We ran rSCAN on BiSbSe$_3$ (C2/m) and found that its density of states within about 0.2 eV of the Fermi level is 0.059 states/eV per atom.

When Sn$_2$TiS$_4$Se$_2$ (P3m1) is calculated with HSE06+D3, the computed band gap is 1.01 eV.